deprotonation of [Sn(OH)₄(H₂O)₂] to [Sn(OH)₅(H₂O)]⁻ and H⁺ in aqueous solution
functional: r2SCAN-D4/SMD//B3LYP-D4 with no outer waters and a literature proton hydration energy
remark: the same calculation in ωB97M-V/SMD missed its lab check; the method's mean absolute error on like measurements is 4.0 log units
ionisation constant pKa at 25 °C: 6.2

reaction [Pb(NO₃)(H₂O)₄]⁺ ⇌ [Pb(NO₃)(OH)(H₂O)₂] + H₂O + H⁺ in aqueous solution, ligand, in any protonation state: nitrate
functional: ωB97M-V/C-PCM//B3LYP-D4 with no outer waters and a literature proton hydration energy
remark: the same calculation in ωB97M-V/SMD missed its lab check
ionisation constant pKa at 25 °C: -0.1

the aqueous equilibrium [Co(SO4)(H2O)5] ⇌ [Co(SO4)(OH)(H2O)4]⁻ + H⁺, ligand, in any protonation state: sulfate
functional: LC-ωPBE-D3(BJ)/SMD//B3LYP-D4 with no outer waters and a literature proton hydration energy
remark: the same calculation in ωB97M-V/SMD missed its lab check; the method's mean absolute error on like measurements is 4.1 log units
ionisation constant pKa at 25 °C: 13.3

aqueous equilibrium [NiCl3(H2O)3]⁻ ⇌ [NiCl3(OH)(H2O)]²⁻ + H2O + H⁺
functional: LC-ωPBE-D3(BJ)/SMD//B3LYP-D4 with no outer waters and a literature proton hydration energy
remark: the same calculation in ωB97M-V/SMD missed its lab check; the method's mean absolute error on like measurements is 4.1 log units; a species may have a lower form
ionisation constant pKa at 25 °C: 16.9

aqueous deprotonation step [Cu(OH)₃(H₂O)]⁻ → [Cu(OH)₄]²⁻ + H⁺
functional: PBE0-D3(BJ)/SMD//B3LYP-D4 with no outer waters and a literature proton hydration energy
remark: the same calculation in ωB97M-V/SMD missed its lab check; the method's mean absolute error on like measurements is 4.1 log units
ionisation constant pKa at 25 °C: 18.1

the aqueous equilibrium [Pb(OH)2(H2O)2] ⇌ [Pb(OH)3]⁻ + H2O + H⁺
functional: ωB97M-V/SMD//B3LYP-D4 with 12 explicit outer waters
remark: this method missed its lab check; the method's mean absolute error on like measurements is 1.6 log units
ionisation constant pKa at 25 °C: 11.9
standard reaction Gibbs energy at 25 °C: 68.1 kJ/mol

aqueous equilibrium C6H5O7³⁻ ⇌ C6H4O7⁴⁻ + H⁺, ligand, in any protonation state: citrate
functional: PBE0-D3(BJ)/SMD//B3LYP-D4 with 12 explicit outer waters
remark: the method's mean absolute error on like measurements is 1.6 log units
ionisation constant pKa at 25 °C: 18.9

aqueous equilibrium [Fe(C2H7O7P2)(H2O)4]²⁺ + H2O ⇌ [Fe(C2H7O7P2)(OH)(H2O)4]⁺ + H⁺, ligand, in any protonation state: 1-hydroxyethane-1,1-diphosphonate
functional: ωB97M-V/C-PCM//B3LYP-D4 with no outer waters and a literature proton hydration energy
remark: the same calculation in ωB97M-V/SMD missed its lab check
ionisation constant pKa at 25 °C: -6.4

the aqueous equilibrium [FeCl(H2O)5]⁺ ⇌ [FeCl(OH)(H2O)4] + H⁺
functional: ωB97M-V/C-PCM//B3LYP-D4 with no outer waters and a literature proton hydration energy
remark: the same calculation in ωB97M-V/SMD missed its lab check
ionisation constant pKa at 25 °C: 8.9

dissociation step [W(OH)₃(H₂O)₃]⁺ = [W(OH)₄(H₂O)₂] + H⁺ (aqueous)
functional: ωB97M-V/C-PCM//B3LYP-D4 with no outer waters and a literature proton hydration energy
remark: the same calculation in ωB97M-V/SMD missed its lab check
ionisation constant pKa at 25 °C: -0.4

loss of H⁺ from C₉H₇NO to give C₉H₆NO⁻ in water, ligand, in any protonation state: 8-hydroxyquinolinate
functional: ωB97M-V/SMD//B3LYP-D4 with 12 explicit outer waters plus a DLPNO-CCSD(T) correction found without them
remark: the method's mean absolute error on like measurements is 1.0 log units
ionisation constant pKa at 25 °C: 7.9

aqueous deprotonation step [WO₂(C₆H₄O₂)(OH)(H₂O)]⁻ → [WO₃(C₆H₄O₂)(H₂O)]²⁻ + H⁺, ligand, in any protonation state: catecholate
functional: PBE0-D3(BJ)/SMD//B3LYP-D4 with 12 explicit outer waters
remark: the same calculation in ωB97M-V/SMD missed its lab check; the method's mean absolute error on like measurements is 2.2 log units
ionisation constant pKa at 25 °C: 5.5

deprotonation of [TiOCl₂(H₂O)₃] to [TiOCl₂(OH)(H₂O)₂]⁻ and H⁺ in aqueous solution
functional: PBE0-D3(BJ)/SMD//B3LYP-D4 with 12 explicit outer waters
remark: the same calculation in ωB97M-V/SMD missed its lab check; the method's mean absolute error on like measurements is 2.2 log units
ionisation constant pKa at 25 °C: 4.2

the aqueous equilibrium [SiF(OH)4]⁻ ⇌ [SiO2F(OH)]²⁻ + H2O + H⁺
functional: PBE0-D3(BJ)/SMD//B3LYP-D4 with no outer waters and a literature proton hydration energy
remark: the same calculation in ωB97M-V/SMD missed its lab check; the method's mean absolute error on like measurements is 4.1 log units
ionisation constant pKa at 25 °C: 23.7

dissociation step [InF₂(H₂O)₄]⁺ = [InF₂(OH)(H₂O)₃] + H⁺ (aqueous)
functional: ωB97M-V/C-PCM//B3LYP-D4 with no outer waters and a literature proton hydration energy
remark: the same calculation in ωB97M-V/SMD missed its lab check; a structure keeps a stray imaginary mode
ionisation constant pKa at 25 °C: 0.0

deprotonation of [MoF(OH)₃(H₂O)₂] to [MoF(OH)₄(H₂O)]⁻ and H⁺ in aqueous solution
functional: ωB97M-V/SMD//B3LYP-D4 with no outer waters and a literature proton hydration energy
remark: this method missed its lab check; the method's mean absolute error on like measurements is 4.1 log units
ionisation constant pKa at 25 °C: 5.9
standard reaction Gibbs energy at 25 °C: 33.5 kJ/mol

deprotonation of [RuO₂F(OH)(H₂O)] to [RuO₂F(OH)₂]⁻ and H⁺ in aqueous solution
functional: r2SCAN-D4/SMD//B3LYP-D4 with no outer waters and a literature proton hydration energy
remark: the same calculation in ωB97M-V/SMD missed its lab check; the method's mean absolute error on like measurements is 4.0 log units; a closed shell was kept, though an open one is lower
ionisation constant pKa at 25 °C: 0.7

aqueous deprotonation step [Ge(C₃H₂O₄)(OH)₃(H₂O)]⁻ → [Ge(C₃H₂O₄)(OH)₄]²⁻ + H⁺, ligand, in any protonation state: malonate
functional: ωB97M-V/SMD//B3LYP-D4 with no outer waters and a literature proton hydration energy
remark: this method missed its lab check; the method's mean absolute error on like measurements is 4.1 log units
ionisation constant pKa at 25 °C: 4.6
standard reaction Gibbs energy at 25 °C: 26.4 kJ/mol

the aqueous equilibrium [WO(C6H4O2)(OH)2(H2O)] ⇌ [WO2(C6H4O2)(OH)(H2O)]⁻ + H⁺, ligand, in any protonation state: catecholate
functional: PBE0-D3(BJ)/SMD//B3LYP-D4 with 12 explicit outer waters
remark: the same calculation in ωB97M-V/SMD missed its lab check; the method's mean absolute error on like measurements is 2.2 log units
ionisation constant pKa at 25 °C: 1.0

aqueous deprotonation step [RuF₄(H₂O)₂]⁻ → [RuF₄(OH)(H₂O)]²⁻ + H⁺
functional: ωB97M-V/SMD//B3LYP-D4 with no outer waters and a literature proton hydration energy
remark: this method missed its lab check; the method's mean absolute error on like measurements is 4.1 log units
ionisation constant pKa at 25 °C: 9.9
standard reaction Gibbs energy at 25 °C: 56.6 kJ/mol

dissociation step [Zn(C₅H₇O₂)(H₂O)₄]⁺ = [Zn(C₅H₇O₂)(OH)(H₂O)₃] + H⁺ (aqueous), ligand, in any protonation state: acetylacetonate
functional: r2SCAN-D4/SMD//B3LYP-D4 with 12 explicit outer waters
remark: the same calculation in ωB97M-V/SMD missed its lab check; the method's mean absolute error on like measurements is 2.6 log units
ionisation constant pKa at 25 °C: 6.4

dissociation step [In(C₂O₄)(H₂O)₄]⁺ = [In(C₂O₄)(OH)(H₂O)₃] + H⁺ (aqueous), ligand, in any protonation state: oxalate
functional: ωB97M-V/SMD//B3LYP-D4 with 12 explicit outer waters
remark: this method missed its lab check; the method's mean absolute error on like measurements is 1.6 log units; a structure keeps a stray imaginary mode
ionisation constant pKa at 25 °C: 4.3
standard reaction Gibbs energy at 25 °C: 24.5 kJ/mol

aqueous equilibrium C4H4O5²⁻ ⇌ C4H3O5³⁻ + H⁺, ligand, in any protonation state: L-malate
functional: PBE0-D3(BJ)/SMD//B3LYP-D4 with no outer waters and a literature proton hydration energy
remark: the same calculation in ωB97M-V/SMD missed its lab check; the method's mean absolute error on like measurements is 3.8 log units
ionisation constant pKa at 25 °C: 30.0

dissociation step [Hg(OH)(H₂O)₂]⁺ = [Hg(OH)₂(H₂O)] + H⁺ (aqueous)
functional: r2SCAN-D4/SMD//B3LYP-D4 with no outer waters and a literature proton hydration energy
remark: the same calculation in ωB97M-V/SMD missed its lab check; the method's mean absolute error on like measurements is 4.0 log units
ionisation constant pKa at 25 °C: -2.6

reaction [Ru(H₂O)₆]³⁺ ⇌ [Ru(OH)(H₂O)₅]²⁺ + H⁺ in aqueous solution
functional: ωB97M-V/C-PCM//B3LYP-D4 with no outer waters and a literature proton hydration energy
remark: the same calculation in ωB97M-V/SMD missed its lab check
ionisation constant pKa at 25 °C: -14.8

the aqueous equilibrium CH6N⁺ ⇌ CH5N + H⁺, ligand, in any protonation state: methylamine
functional: ωB97M-V/SMD//B3LYP-D4 with no outer waters and a literature proton hydration energy
remark: this method missed its lab check; the method's mean absolute error on like measurements is 3.0 log units
ionisation constant pKa at 25 °C: 7.5
standard reaction Gibbs energy at 25 °C: 42.7 kJ/mol

the aqueous equilibrium [MoO2(C3H3O4)(OH)(H2O)] ⇌ [MoO2(C3H2O4)(OH)(H2O)]⁻ + H⁺, ligand, in any protonation state: malonate
functional: DLPNO-CCSD(T)/CBS//B3LYP-D4 plus ωB97M-V/SMD solvation with no outer waters and a literature proton hydration energy
remark: the same calculation in ωB97M-V/SMD missed its lab check; the method's mean absolute error on like measurements is 4.4 log units
ionisation constant pKa at 25 °C: -0.6

deprotonation of [MoOF₃(OH)(H₂O)] to [MoO₂F₃(H₂O)]⁻ and H⁺ in aqueous solution
functional: r2SCAN-D4/SMD//B3LYP-D4 with 12 explicit outer waters
remark: the same calculation in ωB97M-V/SMD missed its lab check; the method's mean absolute error on like measurements is 2.6 log units; a species often fell apart among outer waters
ionisation constant pKa at 25 °C: -8.7

the aqueous equilibrium [Fe(C2H9N2)(OH)(H2O)4]³⁺ ⇌ [Fe(C2H8N2)(OH)(H2O)3]²⁺ + H2O + H⁺, ligand, in any protonation state: ethylenediamine
functional: ωB97M-V/SMD//B3LYP-D4 with 12 explicit outer waters
remark: this method missed its lab check; the method's mean absolute error on like measurements is 1.6 log units
ionisation constant pKa at 25 °C: 1.6
standard reaction Gibbs energy at 25 °C: 9.0 kJ/mol

aqueous dissociation ([Ga(C₄H₅O₆)(H₂O)₅]^2+ = [Ga(C₄H₄O₆)(H₂O)₄]^+ + H₂O + H^+), ligand, in any protonation state: L-tartrate
functional: r2SCAN-D4/SMD//B3LYP-D4 with no outer waters and a literature proton hydration energy
remark: the same calculation in ωB97M-V/SMD missed its lab check; the method's mean absolute error on like measurements is 4.0 log units
ionisation constant pKa at 25 °C: -4.8

aqueous equilibrium [Bi(H2O)8]³⁺ ⇌ [Bi(OH)(H2O)5]²⁺ + 2 H2O + H⁺
functional: r2SCAN-D4/SMD//B3LYP-D4 with no outer waters and a literature proton hydration energy
remark: the same calculation in ωB97M-V/SMD missed its lab check; the method's mean absolute error on like measurements is 4.0 log units
ionisation constant pKa at 25 °C: -1.6

deprotonation of [Zr(HPO₄)(OH)₂(H₂O)₃] to [Zr(HPO₄)(OH)₃(H₂O)₂]⁻ and H⁺ in aqueous solution, ligand, in any protonation state: phosphate
functional: ωB97M-V/SMD//B3LYP-D4 with no outer waters and a literature proton hydration energy
remark: this method missed its lab check; the method's mean absolute error on like measurements is 4.1 log units
ionisation constant pKa at 25 °C: 2.2
standard reaction Gibbs energy at 25 °C: 12.4 kJ/mol